DFT results

InGaZnO4 in the amorphous phase, In atom (neighbours O at 2.11, 2.15, 2.17, 2.17, 2.21 and 2.34 Å; nearest metal Zn at 3.06 Å; 5.49 Å from the defect) at an O vacancy holding one H (charge 0; as H on metal; the missing O was bonded to 1 In and 3 Zn; nearest metals In at 1.6 Å, Zn at 2.2 Å, Zn at 2.3 Å, Zn at 3.0 Å and In at 3.2 Å) / HSE06 on r2SCAN geometries (remark: not checked against measurements; a learned potential made the glass; it may ionize in a larger cell; this method's Ga and In couplings were 30 to 70% too small in two measured radicals; the isotropic part lacks core polarization; this form is never the stable one in HSE06) / ¹¹⁵In isotropic hyperfine coupling constant: 191 MHz / ¹¹⁵In A-tensor principal value (smallest by absolute value): 186 MHz / ¹¹⁵In hyperfine coupling tensor principal component (intermediate in magnitude): 187 MHz / strongest principal hyperfine coupling to the indium-115 nucleus: 200 MHz
Br–H bond scission in adsorbed HBr to give adatoms on nitrogen-precovered Mo(110) (8.0 N atoms/nm²), 1.12 nm² cell / harmonic transition-state theory on RPBE//rev-vdW-DF2 (remark: the layer rearranges into a higher form than its reference, and a lower one may exist; the barrier may be far too high, as the top wasn't joined to the reactant; no saddle, as the path falls straight to the products; the reactant is unbound in this method, so this means little) / log10(kf/s⁻¹) at 200 °C: 6.6 / log10(kf/s⁻¹) at 300 °C: 7.8 / log10(kf/s⁻¹) at 400 °C: 8.7
isobutene adsorbed on α-cristobalite SiO2(101) with 4.9 single silanols per nm², coverage 0.61 per nm², intact / r2SCAN+rVV10 / Bader charge on the adsorbate (net, positive for electron loss): 0.05 e / vacuum level shift ΔE_vac due to adsorption: -0.17 eV